Calculated properties

A Hg-on-Sb substitution (site 1 of 3) in BiSb3S6 (P2_1/m, #11) (on 1 of 12 sublattice sites) was studied in r²SCAN+rVV10, where its calculated widest gap in the density of states around EF equals 1.005 eV and its calculated highest occupied to lowest unoccupied eigenvalue gap equals 0.000 eV. Within PET-OMat-S (machine-learned potential), a (001) slab of hafnium cobalt germanide (HfCo4Ge6) (I-42m, #121) (d_slab = 12.8 Å) is found to have a γ_surf of 1.19 J/m^2. Within N12, the (0001) intermetallic Mg4Cu2Zn surface (R-3m, #166) (d_slab = 21.1 Å) is found to have a γ_surf of 1.03 J/m^2. Mo5B2P (I4/mcm) was studied in r²SCAN+SOC, where its density of states within about 0.4 eV of the Fermi energy equals 0.613 states/eV per atom.